Calculated properties

1. (001)-oriented monoclinic MgAsSe3 surface (space group No. 12): r2SCAN+rVV10 surface energy 0.13 J/m²
2. (110)-oriented monazite-type VLaO4 surface: r2SCAN surface energy 0.53 J/m²
3. PrCo2As2 (space group I4/mmm), (103) surface: r2SCAN surface energy 0.86 J/m²
4. Cs2HgTe (space group Fm-3m), (211) surface: r2SCAN+rVV10 (remark: perhaps lowered by a distortion) surface energy 0.32 J/m²
5. (110)-oriented cubic Al2Hf3N surface (space group No. 213): r2SCAN surface energy 1.97 J/m²
6. (111)-oriented monoclinic SnRh2As surface (space group No. 14): r2SCAN surface energy 1.35 J/m²
7. AgCuCdSnSe4 (space group I-4), (103) surface: r2SCAN surface energy 0.44 J/m²
8. (0001)-oriented hexagonal Hf3CaN4 surface (space group No. 194): PBEsol surface energy 1.70 J/m²
9. (116)-oriented tetragonal ZnZr2 surface (space group No. 139): r2SCAN surface energy 1.79 J/m²
10. (100)-oriented orthorhombic Zn5AuCa2 surface (space group No. 63): r2SCAN surface energy 0.96 J/m²
11. (210)-oriented orthorhombic In2MgGeN4 surface (space group No. 31): r2SCAN+rVV10 surface energy 1.81 J/m²
12. (101)-oriented orthorhombic InIrMg surface (space group No. 47): r2SCAN surface energy 1.33 J/m²
13. (211)-oriented tetragonal W5Si3 surface: r2SCAN surface energy 2.45 J/m²
14. (10-11)-oriented kagome Sn2Fe3 surface: r2SCAN surface energy 1.06 J/m²
15. (110)-oriented tetragonal NbZr4C5 surface (space group No. 139): r2SCAN surface energy 1.57 J/m²
16. (100)-oriented InPrO3 perovskite surface: r2SCAN surface energy 1.26 J/m²
17. (103)-oriented orthorhombic WVZr surface (space group No. 74): r2SCAN surface energy 2.53 J/m²
18. (121)-oriented tetragonal ZnCuAgGeTe4 surface (space group No. 82): r2SCAN+rVV10 surface energy 0.48 J/m²
19. (110)-oriented cubic Be26SbSe27 surface (space group No. 216): r2SCAN surface energy 0.38 J/m²
20. (001)-oriented tetragonal Hf4CN4 surface (space group No. 87): r2SCAN surface energy 1.81 J/m²
21. (010)-oriented monoclinic ThSiO4 surface (space group No. 14): r2SCAN surface energy 0.91 J/m²
22. (21-1)-oriented monoclinic Al2Zn3Te6 surface (space group No. 5): r2SCAN surface energy 0.38 J/m²
23. (314)-oriented tetragonal Pt4YCa3 surface (space group No. 139): r2SCAN surface energy 1.01 J/m²
24. (0001)-oriented AlTi3C2 MAX phase surface: r2SCAN surface energy 2.12 J/m²